DFT results

Q: What does PBE+D3(BJ) give for Ba2SrPbO (space group P4/mmm)?
A: The E_form is -1.46 eV per atom.

Q: What does r²SCAN give for ordered Si1.5Ge1.5N4 (space group C2)?
A: The E_form is -0.64 eV per atom.

Q: What does PBEsol give for YFeNiPt3 (space group P-6m2)?
A: The E_form is -0.53 eV per atom.

Q: What does PET-OMAD-S (machine-learned potential) give for Zr4C3N (space group R-3m)?
A: The E_form is -1.24 eV per atom.